four-coordinate Cl with Ge and Sc neighbors in Y₂O₃ (Δμ(O) = −4 eV)
functional: VASP (PBEsol, Makov-Payne)
E_rel (first electron): 1.39 eV
first-electron optical trap depth: 2.99 eV
effective Hubbard U of the defect: -0.598 eV